formula; case; method; remark; result
gas-phase reaction TiCl4 + CH3CH2OH → Ti(CH3CH2O)Cl3 + HCl; -; ωB97X-D3(BJ); -; "molar activation entropy from infinitely separated reactants along the singlet reaction path at 1 bar and 298 K -157.6 J/(mol K); ΔE_ZPE (singlet TS minus separated reactants) -10.0 kJ/mol"
A-La2O3; Hf_La-Y_La complex, charge 0, spin 1/2, about C1 symmetry, nucleus: La with 7 O at 2.34 to 2.75 Å, 3.85 Å from the atom with the most spin; DFT-HSE06; -; "Voronoi spin population of the atom 0.005 electrons; d-projected spin magnetization within the atom's PAW sphere 0.003 electrons; atomic f spin population ρ_f (PAW sphere) 0.001 electrons"
gaseous InMe2(iBu); name: isobutyldimethylindium; G0W0@ωB97X-D3(BJ)//ωB97X-D3(BJ); not checked against measurements; "ionization energy of occupied level 2, counted from the highest, degenerate levels grouped 9.1 eV; ionization energy of occupied level 3, counted from the highest, degenerate levels grouped 11.6 eV; ionization energy of occupied level 4, counted from the highest, degenerate levels grouped 12.1 eV; ionization energy of occupied level 5, counted from the highest, degenerate levels grouped 12.7 eV; ionization energy of occupied level 6, counted from the highest, degenerate levels grouped 12.9 eV; ionization energy of occupied level 7, counted from the highest, degenerate levels grouped 13.5 eV"
gaseous Ni(CH2CHCH2)(CH3CH2O); -; PW6B95-D3(BJ)//ωB97X-D3(BJ); -; relative energy of the triplet state (singlet taken as zero) 31.5 kJ/mol